Crystal  Method  Remark  Reaction energy for separately adsorbed reactants and products [eV]
conversion of adsorbed IrF6 and adsorbed boron into adsorbed IrF5 and adsorbed BF on Ir(100)  optB88-vdW//rev-vdW-DF2  this method puts whole depositions too far uphill  -2.57